Relaxed structures from a DFT study of interstitial Li at the Ga core of the 90° Shockley partial in GaAs (F-43m)

They can include metastable forms and reference structures, such as a clean host or a free molecule. Learned potentials proposed many of the starting structures, and made any amorphous part.

The defect in the dipole's cell (As288Ga288Li, net moment 1 μB), relaxed in r2SCAN:
577
Lattice="19.6274 -19.6999 0.0151 21.968 19.6999 -0.0305 0 0 16.0337" pbc="T T T"
As 20.431 -16.824 0.027
Ga 22.714 -15.988 0.016
As 15.679 -13.531 0.019
As 22.621 -13.533 0.012
Ga 17.998 -12.71 0.018
As 10.98 -10.253 0.026
As 17.968 -10.249 0.012
Ga 20.286 -9.432 0.007
As 20.323 -6.974 0.004
Ga 22.64 -6.151 -0.002
Ga 29.508 -6.199 0.007
Ga 8.596 -6.123 0.022
Ga 15.703 -6.144 0.001
As 36.227 -3.789 -0.01
As 8.505 -3.661 0.024
As 29.565 -3.744 -0.004
Ga 3.812 -2.871 0.026
Ga 18.194 -2.867 -0.003
As 18.539 -0.422 -0.004
Ga 7.866 0.405 0.033
As 35.448 2.823 0.015
As 21.146 2.875 -0.009
Ga 23.48 3.71 -0.013
Ga 37.757 3.709 0.002
Ga 16.667 3.768 -0.008
As 30.604 6.101 0.023
As 16.717 6.198 -0.002
As 23.585 6.164 -0.006
Ga 19.013 7.001 -0.006
Ga 25.917 6.974 -0.002
Ga 32.941 6.955 0.004
As 19.025 9.445 0
As 25.949 9.436 -0.001
Ga 14.431 10.21 0.016
Ga 21.324 10.266 -0.005
Ga 28.275 10.257 0.01
As 21.282 12.719 -0.003
As 28.247 12.724 -0.003
Ga 16.688 13.472 -0.01
Ga 23.585 13.541 -0.005
As 23.477 15.995 -0.007
Ga 18.85 16.8 -0.009
As 3.465 -0.418 0.101
Ga 1.127 0.42 0.055
Ga 30.597 3.612 0.065
As 14.404 12.646 0.054
Ga 31.879 -3.015 0.186
Ga 14.049 0.629 0.214
As 32.438 -0.626 0.682
Ga 11.819 0.608 1.172
As 34.711 -0.612 1.766
Ga 12.179 -6.059 1.947
As 12.244 -3.573 1.857
As 28.774 -0.474 1.917
Ga 24.33 0.426 1.923
As 10.974 2.922 1.878
Ga 8.7 7.015 1.939
As 16.98 -16.818 2.028
Ga 19.281 -15.984 2.029
As 19.166 -13.532 2.02
As 26.043 -13.502 1.992
Ga 14.469 -12.747 2.024
Ga 21.469 -12.712 2.014
As 14.465 -10.263 2.014
As 21.437 -10.258 2.008
As 28.305 -10.257 1.984
Ga 30.616 -9.508 1.994
Ga 9.817 -9.394 2.034
Ga 16.799 -9.435 2.018
Ga 23.738 -9.431 2.005
As 30.605 -7.083 1.998
As 16.839 -6.966 2.019
As 23.767 -6.98 2.001
As 9.829 -6.899 2.022
Ga 19.176 -6.153 2.01
Ga 26.073 -6.173 1.993
As 5.026 -3.672 2.038
As 19.306 -3.692 2.012
As 26.164 -3.718 1.986
Ga 35.105 -3.03 2.01
Ga 21.643 -2.857 1.994
Ga 28.47 -2.932 1.994
Ga 14.69 -2.819 1.977
As 21.974 -0.409 1.979
Ga 17.525 0.418 2.033
Ga 39.268 0.427 2
As 4.229 2.885 2.011
As 17.726 2.875 2
As 24.641 2.873 1.98
Ga 34.155 3.566 2.013
Ga 20.031 3.706 2
Ga 27.017 3.664 1.988
Ga 6.479 3.761 1.966
Ga 13.234 3.814 1.971
As 27.092 6.136 1.996
As 34.1 6.071 2.001
As 13.266 6.232 1.994
As 20.132 6.16 2
Ga 29.44 6.941 2.034
Ga 15.575 6.985 2.003
Ga 22.442 6.989 2
As 15.579 9.419 2.018
As 22.474 9.447 2.002
As 29.463 9.43 2.013
Ga 17.869 10.246 2.006
Ga 24.79 10.27 2.003
As 17.827 12.692 2.01
As 24.763 12.731 2.002
Ga 20.113 13.525 2.002
Ga 27.081 13.563 2.007
As 20.001 15.977 1.997
Ga 22.281 16.815 1.994
As 21.96 19.272 2.005
Ga 32.891 -6.304 2.101
Ga 7.345 -2.806 2.073
As 15.236 -0.408 2.066
Ga 4.63 0.446 2.085
As 31.706 2.767 2.119
As 32.854 -3.877 2.211
As 7.026 -0.341 2.233
Ga 31.028 0.384 2.395
Li 9.554 0.685 2.402
As 11.752 -0.365 3.608
Ga 11.189 -2.765 3.917
As 38.071 -0.431 3.942
Ga 27.651 0.395 3.891
Ga 35.68 0.403 3.933
Ga 9.86 3.816 3.94
As 9.845 6.239 3.937
As 20.434 -16.825 4.033
Ga 22.718 -15.987 4.036
As 15.672 -13.545 4.024
As 22.612 -13.54 4.021
Ga 17.993 -12.72 4.022
Ga 24.902 -12.718 4.011
As 10.981 -10.264 4.031
As 17.968 -10.26 4.017
As 24.862 -10.275 4.007
Ga 27.157 -9.478 3.994
Ga 13.304 -9.392 4.011
Ga 20.285 -9.441 4.012
As 20.324 -6.984 4.008
As 27.155 -7.047 3.997
As 13.324 -6.9 3.987
Ga 29.465 -6.335 4.001
Ga 22.637 -6.154 4.002
Ga 15.681 -6.112 4.021
Ga 8.673 -6.015 4.034
As 29.455 -3.923 3.982
As 36.221 -3.759 4.045
As 22.756 -3.699 3.995
As 15.781 -3.644 4.029
As 8.7 -3.5 4.038
Ga 3.781 -2.882 4.03
Ga 25.071 -2.877 3.986
Ga 18.165 -2.849 4.014
As 3.441 -0.425 4.032
As 25.347 -0.424 3.963
Ga 1.117 0.42 4.016
Ga 14.062 0.417 4.033
Ga 20.881 0.424 4.018
As 28.152 2.822 4.014
As 14.294 2.88 3.961
As 21.16 2.874 3.999
As 35.411 2.852 4.006
As 7.565 3.012 4.005
Ga 16.595 3.694 3.998
Ga 23.495 3.703 3.99
Ga 37.747 3.694 3.993
As 16.683 6.146 4.007
As 23.6 6.164 3.998
Ga 32.941 6.939 4.014
Ga 12.14 7.017 3.999
Ga 18.984 6.97 4.003
Ga 25.932 6.983 3.999
As 12.129 9.441 4.002
As 19.009 9.421 4.008
As 25.972 9.454 4.002
Ga 14.439 10.197 4.03
Ga 21.309 10.253 4.006
Ga 28.303 10.294 4.011
As 21.269 12.708 4.006
As 28.306 12.781 4.005
Ga 16.681 13.493 4.022
Ga 23.57 13.531 4.003
As 23.454 15.985 3.999
Ga 18.84 16.817 3.994
As 18.533 -0.406 4.075
Ga 30.573 3.611 4.116
As 30.596 6.098 4.064
As 14.418 12.622 4.069
Ga 31.669 -3.049 4.209
Ga 7.97 0.623 4.436
As 31.145 -0.643 4.683
Ga 10.309 0.598 5.344
As 28.859 -0.635 5.744
As 10.943 2.921 5.908
As 16.952 -16.827 6.033
Ga 19.261 -15.999 6.034
As 19.154 -13.543 6.03
As 26.039 -13.495 6.031
Ga 14.504 -12.707 6.029
Ga 21.46 -12.722 6.027
As 21.425 -10.268 6.02
As 28.306 -10.262 5.997
As 14.483 -10.237 6.012
Ga 30.609 -9.484 6.022
Ga 9.819 -9.401 6.036
Ga 16.813 -9.426 6.019
Ga 23.726 -9.445 6.01
As 30.597 -7.059 6.029
As 16.852 -6.965 6.011
As 23.749 -6.996 6.008
As 9.828 -6.906 6.035
Ga 19.186 -6.153 6.012
Ga 26.054 -6.206 6.003
Ga 12.174 -6.058 6.01
As 26.117 -3.761 5.997
As 4.996 -3.708 6.024
As 19.316 -3.698 6.005
As 12.229 -3.566 6.008
Ga 28.418 -3.037 5.969
Ga 21.653 -2.865 6.003
Ga 35.055 -2.921 6.033
Ga 7.307 -2.842 6.026
As 34.747 -0.463 5.981
As 21.989 -0.418 6.012
Ga 24.308 0.435 5.989
Ga 39.231 0.415 5.965
As 4.227 2.884 6.025
As 17.699 2.867 6.008
As 24.625 2.88 6.002
Ga 13.236 3.721 5.975
Ga 20.019 3.691 6
Ga 26.985 3.692 5.995
Ga 34.231 3.68 6.048
Ga 6.486 3.771 6.042
As 20.124 6.15 6.005
As 34.152 6.147 6.018
As 13.257 6.166 5.989
As 27.081 6.155 6.01
Ga 8.706 7.004 5.965
Ga 15.557 6.966 6.014
Ga 22.438 6.976 6.001
Ga 29.426 6.966 6.046
As 15.573 9.405 6.034
As 22.469 9.433 6.006
As 29.458 9.445 6.024
Ga 17.865 10.234 6.012
Ga 24.785 10.252 6.006
As 17.829 12.68 6.018
As 24.749 12.712 6.004
Ga 20.11 13.534 6.008
Ga 27.064 13.537 6.003
As 19.998 15.99 6.003
Ga 22.28 16.825 6.002
As 21.967 19.284 5.986
Ga 32.893 -6.286 6.079
As 32.849 -3.861 6.149
Ga 14.641 -2.782 6.053
Ga 4.438 0.424 6.075
Ga 17.325 0.423 6.063
As 31.898 2.83 6.124
As 6.707 -0.436 6.177
As 14.923 -0.33 6.184
Ga 32.467 0.432 6.409
As 10.192 -0.396 7.641
Ga 10.815 -2.788 7.917
As 25.505 -0.425 7.928
Ga 27.903 0.407 7.879
Ga 9.872 3.777 7.931
As 20.424 -16.827 8.04
Ga 22.71 -15.995 8.041
As 15.675 -13.536 8.037
As 22.616 -13.54 8.031
Ga 17.993 -12.713 8.037
Ga 24.895 -12.679 8.024
As 10.981 -10.257 8.044
As 17.966 -10.251 8.029
As 24.868 -10.241 8.017
Ga 13.312 -9.419 8.02
Ga 20.284 -9.435 8.025
Ga 27.172 -9.449 8.002
As 20.321 -6.976 8.021
As 27.182 -7.009 8.01
As 13.353 -6.943 7.994
Ga 22.638 -6.153 8.016
Ga 29.483 -6.227 8.027
Ga 8.595 -6.127 8.042
Ga 15.702 -6.14 8.017
As 29.518 -3.787 8.011
As 36.205 -3.763 8.026
As 8.505 -3.668 8.047
As 15.831 -3.683 8.009
As 22.761 -3.694 8.011
Ga 3.804 -2.869 8.041
Ga 18.191 -2.867 8.012
Ga 25.083 -2.866 8.001
As 18.532 -0.422 8.008
As 38.198 -0.433 7.997
Ga 20.856 0.423 7.993
Ga 35.869 0.355 8.001
As 28.191 2.849 7.974
As 35.437 2.815 8.033
As 7.63 2.884 8.01
As 21.145 2.872 8.007
As 14.364 3.001 8.006
Ga 23.479 3.706 8.004
Ga 37.742 3.701 8.021
Ga 16.646 3.757 8.012
As 30.604 6.1 8.045
As 9.842 6.208 7.96
As 16.712 6.19 8.018
As 23.585 6.161 8.011
Ga 32.943 6.949 8.026
Ga 12.14 6.987 7.99
Ga 19.007 6.998 8.011
Ga 25.917 6.971 8.016
As 12.133 9.415 7.998
As 19.022 9.443 8.017
As 25.948 9.433 8.016
Ga 14.429 10.218 8.037
Ga 21.32 10.267 8.01
Ga 28.274 10.254 8.029
As 21.278 12.72 8.011
As 28.246 12.72 8.016
Ga 16.674 13.496 8.014
Ga 23.58 13.541 8.009
As 23.47 15.996 8.004
Ga 18.833 16.808 8.008
As 3.439 -0.418 8.113
Ga 1.098 0.415 8.055
Ga 7.914 0.409 8.112
Ga 30.597 3.611 8.09
As 14.397 12.654 8.077
Ga 31.803 -3.009 8.178
Ga 13.89 0.62 8.278
As 32.286 -0.657 8.58
Ga 11.649 0.612 9.316
As 12.241 -3.569 9.872
As 34.68 -0.523 9.93
Ga 24.333 0.423 9.94
As 10.972 2.932 9.911
As 16.975 -16.822 10.045
Ga 19.274 -15.988 10.045
As 19.166 -13.534 10.037
As 26.045 -13.503 10.009
Ga 14.468 -12.749 10.043
Ga 21.468 -12.714 10.033
As 14.465 -10.263 10.032
As 21.435 -10.26 10.026
As 28.307 -10.257 10.001
Ga 30.617 -9.5 10.013
Ga 16.798 -9.435 10.034
Ga 23.735 -9.433 10.024
As 30.608 -7.077 10.016
As 16.839 -6.965 10.035
As 23.762 -6.983 10.02
As 9.829 -6.902 10.039
Ga 19.175 -6.152 10.027
Ga 26.067 -6.178 10.012
Ga 12.177 -6.054 9.964
As 19.305 -3.692 10.028
As 26.156 -3.724 10.009
Ga 21.644 -2.858 10.012
Ga 28.459 -2.937 10.014
Ga 35.104 -2.921 10.041
Ga 14.685 -2.81 9.992
As 28.751 -0.48 9.961
As 21.975 -0.41 9.991
Ga 17.503 0.415 10.039
Ga 39.275 0.421 10.012
As 4.235 2.873 10.025
As 17.721 2.872 10.014
As 24.642 2.87 9.997
Ga 34.168 3.551 10.043
Ga 20.025 3.703 10.014
Ga 27.018 3.662 10.006
Ga 6.485 3.758 9.987
Ga 13.214 3.826 9.981
As 27.092 6.134 10.013
As 34.103 6.062 10.023
As 13.273 6.242 10.013
As 20.13 6.157 10.015
Ga 8.702 7.015 9.961
Ga 15.577 6.994 10.021
Ga 22.44 6.988 10.015
As 15.581 9.427 10.035
As 22.472 9.446 10.017
As 29.464 9.427 10.033
Ga 17.869 10.252 10.021
Ga 24.788 10.269 10.018
As 17.826 12.698 10.021
As 24.76 12.73 10.016
Ga 20.112 13.529 10.016
Ga 27.077 13.565 10.023
As 20 15.979 10.008
Ga 22.278 16.815 10.006
As 21.963 19.271 10.017
Ga 9.818 -9.396 10.051
Ga 32.887 -6.261 10.116
As 5.023 -3.672 10.051
Ga 7.341 -2.799 10.091
As 15.213 -0.4 10.065
Ga 4.644 0.427 10.094
As 31.716 2.748 10.133
Ga 29.442 6.937 10.055
As 32.858 -3.834 10.201
As 7.029 -0.343 10.241
Ga 31.024 0.361 10.376
As 11.754 -0.36 11.652
Ga 11.189 -2.75 11.931
Ga 27.635 0.399 11.92
Ga 35.822 0.402 11.911
Ga 9.858 3.807 11.938
As 20.434 -16.824 12.047
Ga 22.722 -15.993 12.045
As 15.681 -13.538 12.042
As 22.615 -13.543 12.036
Ga 17.998 -12.714 12.039
Ga 24.904 -12.718 12.026
As 10.981 -10.265 12.049
As 17.971 -10.256 12.034
As 24.864 -10.274 12.024
Ga 27.159 -9.476 12.01
Ga 13.303 -9.39 12.027
Ga 20.287 -9.438 12.03
As 20.324 -6.981 12.026
As 27.158 -7.045 12.015
As 13.322 -6.898 12.004
Ga 29.467 -6.328 12.016
Ga 22.637 -6.153 12.022
Ga 15.68 -6.113 12.036
Ga 8.672 -6.009 12.048
As 29.465 -3.916 12
As 36.236 -3.753 12.04
As 22.756 -3.699 12.016
As 15.78 -3.646 12.04
Ga 3.78 -2.88 12.043
Ga 18.164 -2.85 12.029
Ga 25.071 -2.878 12.009
As 3.446 -0.423 12.046
As 25.336 -0.425 11.989
As 38.178 -0.427 12.009
Ga 1.127 0.421 12.028
Ga 14.055 0.405 12.044
Ga 20.881 0.424 12.027
As 28.153 2.822 12.033
As 35.436 2.846 12.038
As 14.291 2.874 11.966
As 21.16 2.875 12.012
As 7.574 3.001 12.013
Ga 16.588 3.691 12.011
Ga 23.494 3.704 12.005
Ga 37.753 3.703 12.014
As 16.684 6.144 12.022
As 9.849 6.236 11.955
As 23.599 6.165 12.013
Ga 32.943 6.938 12.029
Ga 12.139 7.024 12.014
Ga 18.985 6.969 12.018
Ga 25.931 6.985 12.014
As 12.131 9.448 12.02
As 19.01 9.42 12.02
As 25.971 9.456 12.017
Ga 14.439 10.212 12.044
Ga 21.309 10.254 12.021
Ga 28.302 10.296 12.027
As 21.27 12.708 12.019
As 28.305 12.783 12.02
Ga 16.687 13.503 12.033
Ga 23.57 13.531 12.018
As 23.454 15.985 12.013
Ga 18.86 16.82 12.016
As 8.701 -3.499 12.053
As 18.536 -0.408 12.075
Ga 30.584 3.591 12.128
As 30.601 6.085 12.083
As 14.42 12.639 12.077
Ga 31.682 -3.039 12.212
Ga 8.062 0.613 12.316
As 31.177 -0.636 12.722
Ga 10.302 0.611 13.338
As 28.874 -0.62 13.76
As 34.828 -0.465 13.947
As 10.946 2.926 13.919
As 19.162 -13.537 14.047
As 26.043 -13.498 14.044
Ga 14.508 -12.703 14.043
Ga 21.466 -12.718 14.041
As 21.431 -10.263 14.036
As 28.31 -10.257 14.014
As 14.484 -10.234 14.028
Ga 30.612 -9.477 14.039
Ga 16.814 -9.424 14.035
Ga 23.732 -9.44 14.026
As 16.852 -6.964 14.027
As 23.756 -6.991 14.026
As 30.607 -7.049 14.044
As 9.828 -6.903 14.05
Ga 19.185 -6.152 14.029
Ga 26.062 -6.199 14.021
Ga 12.173 -6.054 14.028
As 26.134 -3.754 14.018
As 4.996 -3.705 14.039
As 19.314 -3.696 14.022
As 12.228 -3.562 14.024
Ga 28.436 -3.02 13.984
Ga 21.65 -2.863 14.021
Ga 35.089 -2.928 14.031
Ga 7.304 -2.832 14.035
As 21.98 -0.416 14.028
Ga 24.296 0.439 14.008
Ga 39.313 0.424 13.998
As 4.228 2.88 14.039
As 17.706 2.87 14.019
As 24.623 2.883 14.018
Ga 13.237 3.722 13.974
Ga 20.024 3.694 14.014
Ga 26.983 3.697 14.008
Ga 6.487 3.765 14.033
As 13.261 6.167 14.001
As 20.127 6.152 14.021
As 27.08 6.159 14.026
As 34.156 6.152 14.036
Ga 8.707 7.007 13.974
Ga 15.56 6.969 14.025
Ga 22.44 6.978 14.017
As 15.575 9.409 14.045
As 22.47 9.436 14.022
As 29.458 9.446 14.038
Ga 17.87 10.231 14.025
Ga 24.785 10.255 14.022
As 17.838 12.674 14.024
As 24.75 12.714 14.02
Ga 20.118 13.529 14.026
Ga 27.064 13.54 14.018
As 20.013 15.983 14.021
Ga 22.293 16.823 14.023
As 22.022 19.285 14.023
As 16.967 -16.824 14.054
Ga 19.27 -15.993 14.052
Ga 9.818 -9.398 14.051
Ga 32.903 -6.277 14.094
Ga 14.645 -2.796 14.068
As 6.737 -0.419 14.105
Ga 4.458 0.419 14.085
Ga 17.36 0.424 14.07
Ga 34.249 3.687 14.057
Ga 29.427 6.965 14.058
As 32.873 -3.845 14.158
As 14.975 -0.347 14.168
As 31.92 2.815 14.15
Ga 32.583 0.428 14.42
As 10.197 -0.384 15.671
Ga 10.819 -2.786 15.939
As 25.498 -0.421 15.942
Ga 27.893 0.413 15.884
Ga 35.933 0.381 15.926
Ga 9.868 3.78 15.927
Ga 24.901 -12.675 16.036
As 24.878 -10.233 16.033
Ga 13.313 -9.419 16.036
Ga 27.182 -9.434 16.017
As 27.202 -6.989 16.026
As 13.354 -6.943 16.01
As 15.834 -3.686 16.026
As 22.763 -3.692 16.027
Ga 25.084 -2.862 16.014
As 38.237 -0.435 16.009
Ga 20.859 0.426 16.014
As 7.622 2.888 16.02
As 28.19 2.853 15.987
As 14.38 3.023 16.013
As 9.84 6.209 15.974
Ga 12.14 6.983 16.001
As 12.134 9.411 16.013
